DFT results

HSE06+D3(BJ) run on AuI (space group C2/m), atomically thin sheet, 1-layer finished: ionization potential = 5.61 eV
r2SCAN run on SrLaTi2O6 (space group P4/mmm) finished: computed band gap = 0.00 eV
PBEsol run on MgPbSnSe3 (space group P3m1), (11-20) face, thickness t = 6.2 Å finished: ionization potential = 4.47 eV
HSE06+D3(BJ) run on SnPt3SSe7 (space group P3m1), neutral O interstitial, 48-atom supercell, elemental reference states (remark: doubtful: it includes the strain energy of another functional's geometry) finished: formation energy = -0.42 eV
vdW-DF2 run on MoGeO2 (space group R-3m), (11-20) face, thickness t = 4.2 Å (remark: doubtful: it includes the strain energy of another functional's geometry) finished: surface energy = 0.87 J/m2
PET-OMat-S (machine-learned potential) run on FeAu4 (space group I4/mmm) (remark: without LO-TO splitting) finished: highest zone-center phonon = 207 cm-1
HSE06 run on LaPdAuGe2 (space group P4/nmm), (100) face, thickness t = 4.4 Å finished: density of states within about 0.2 eV of the Fermi level = 0.502 states/eV per atom
BLYP run on ordered Mg0.5Zn0.5Sc (space group Fm-3m), (110) face, thickness t = 7.3 Å (remark: doubtful: it includes the strain energy of another functional's geometry) finished: surface energy = 0.94 J/m2
PBEsol run on Ga4AlN4P (space group Imm2), neutral antisite N on the P sublattice, 50-atom supercell, elemental reference states finished: formation energy = -1.81 eV
HSE12 run on In4AlN2As3 (space group R3m), (11-20) face, thickness t = 7.8 Å finished: computed band gap = 1.23 eV
PBEsol run on ScGe (space group Pnma), neutral Ge self-interstitial, supercell of 32 atoms finished: density of states within about 0.4 eV of the Fermi level = 0.515 states/eV per atom
PBEsol run on K2HfH2F4 (space group Amm2) finished: mean electronic relative permittivity = 2.870, long-wavelength refractive index (mean over directions) = 1.694
TASK run on Li2Ba2SbBi (space group P-6m2), (11-20) face, thickness t = 4.9 Å finished: ionization potential = 2.43 eV
r²SCAN+D3(BJ) run on Mg2Cu3P (space group P6_3/mmc), Cd at the Mg position, 1/12 substitution finished: density of states within about 0.4 eV of the Fermi level = 0.200 states/eV per atom
r²SCAN+D3(BJ) run on TiGeTe4 (space group Cmc21), sheet, 1 layer finished: mean distance to the nearest neighbour = 2.689 Å, height between the outermost atoms = 7.155 Å, lattice constant a = 3.901 Å, lattice constant b = 10.79 Å
r2SCAN run on Mg3Hf2 (space group R-3m) finished: lattice constant a = 3.195 Å, lattice constant c = 38.44 Å, density = 6.303 g/cm³, mean distance to the nearest neighbour = 3.114 Å, shortest distance between two atoms = 3.016 Å
r2SCAN run on Cr2AuSe4 (space group Fd-3m) finished: formation energy = -0.61 eV/atom
PBEsol run on PNO (space group P3_2), Si at the P position, 1/18 substitution finished: net spin moment of the cell = 1 μB, largest spin moment on one atom = 0.217 μB
r2SCAN run on AuAg4 (space group I4/m), (110) surface, 13.6 Å film (remark: doubtful) finished: density of states within about 0.2 eV of the Fermi level = 0.319 states/eV per atom
LDA run on La3NTeSe (space group P2_1/m) finished: computed band gap = 0.00 eV
PBEsol run on ScIn3GaN5 (space group R3m), neutral N vacancy (next to 3 In and 1 Sc), 30-atom cell, from the pure elements finished: formation energy = 1.73 eV
v2-sregTM run on Sc2RuIn (space group P4/mmm), (110) face, thickness t = 6.9 Å finished: computed band gap = 0.00 eV
HSE06 run on Ti8Si (space group I4/mmm), (100) face, thickness t = 8.6 Å (remark: doubtful: it includes the strain energy of another functional's geometry) finished: surface energy = 2.09 J/m2
HISS run on Cu5Si (space group P-62m) finished: density of states within about 0.4 eV of the Fermi level = 0.237 states/eV per atom